Simulation summary

- HfPd9Sn2 [P4/mmm], neutral Pd vacancy (site 3 of 4), 24-atom cell: LDA electronic DOS in a window of about ±0.4 eV centered on the Fermi energy 0.274 states/eV per atom
- LaAg2Zn [R-3m], (11-20) surface, 6.9 Å film: GGA-PBEsol electronic DOS in a window of about ±0.2 eV centered on the Fermi energy 0.792 states/eV per atom
- zirconium gallium tin nitride Zr$_4$GaSnN$_2$ [P$\bar{6}$m2, hexagonal]: r2SCAN-L electronic DOS in a window of about ±0.4 eV centered on the Fermi energy 0.423 states/eV per atom
- Hf5Ru4In [P4/mmm], (110) surface, 9.0 Å film: r2SCAN+SOC WF 4.36 eV